When rutile-structured TiO₂ with 1 bismuth substituted for titanium and 1 interstitially incorporated hydrogen per 8 formula units (lowest-energy configuration found, relaxed to zero stress, space group P1, ideal rutile axes with a ≤ b, single domain at 0 K and constant strain) is calculated with GGA-PBEsol (remark: the same calculation in r2SCAN+rVV10 missed its lab check; the cell is polar, so this may be a frozen ferroelectric's response; undoped rutile TiO2 comes out much too soft), the permittivity between fields of ±1 MV/cm (along c) is 70.5, the polarization induced by 1 MV/cm (along c, in the stiffer sense) is 6.13 μC/cm², the energy density stored at 1 MV/cm (along c, in the stiffer sense) is 3.03 J/cm³, the polarization induced by 1 MV/cm (along c, in the softer sense) is 6.17 μC/cm² and the energy density stored at 1 MV/cm (along c, in the softer sense) is 3.08 J/cm³. We ran GGA-PBEsol on rutile TiO2 with 2 Sc for Ti and 1 Mo for Ti in 8 formula units (lowest arrangement found, stress-free, space group Imm2, the ideal rutile cell's axes a ≤ b, single domain at 0 K and fixed strain) (remark: the same calculation in r2SCAN+rVV10 missed its lab check; the cell is polar, so this may be a frozen ferroelectric's response; undoped rutile TiO2 comes out much too soft) and found that its permittivity between fields of ±1 MV/cm (along b) is 60.4, its polarization induced by 1 MV/cm (along b, in the stiffer sense) is 5.23 μC/cm², its energy density stored at 1 MV/cm (along b, in the stiffer sense) is 2.54 J/cm³, its polarization induced by 1 MV/cm (along b, in the softer sense) is 5.29 μC/cm² and its energy density stored at 1 MV/cm (along b, in the softer sense) is 2.58 J/cm³. When rutile-structured TiO₂ with 1 aluminum substituted for titanium and 1 interstitially incorporated hydrogen per 8 formula units (lowest-energy site configuration examined, film of (110) orientation biaxially strained to 0%, P1 space group, axes as in ideal rutile with b ≥ a, single domain at 0 K with the cell held fixed) is calculated with LDA (remark: the same calculation in r2SCAN+rVV10 missed its lab check; the cell is polar, so this may be a frozen ferroelectric's response; undoped rutile TiO2 comes out much too soft), the permittivity between fields of ±1 MV/cm (normal to the film) is 117, the polarization induced by 1 MV/cm (normal to the film, in the stiffer sense) is 8.70 μC/cm² and the energy density stored at 1 MV/cm (normal to the film, in the stiffer sense) is 3.79 J/cm³. When a rutile TiO₂ supercell (16 formula units) with 1 Ba substituting for Ti and 2 F for O (lowest-energy configuration found, relaxed to zero stress, space group P1, ideal rutile axes with a ≤ b, single domain at 0 K and constant strain) is calculated with r²SCAN+rVV10 with PBEsol's Born charges and ε∞ (remark: this method missed its lab check; the rutile cell is partly reconstructed; the rutile cell can't hold a distortion that may lower it; undoped rutile TiO2 comes out much too soft), the permittivity between fields of ±1 MV/cm (along c) is 179, the polarization induced by 1 MV/cm (along c, in the stiffer sense) is 15.42 μC/cm², the energy density stored at 1 MV/cm (along c, in the stiffer sense) is 7.36 J/cm³, the polarization induced by 1 MV/cm (along c, in the softer sense) is 16.08 μC/cm² and the energy density stored at 1 MV/cm (along c, in the softer sense) is 8.03 J/cm³.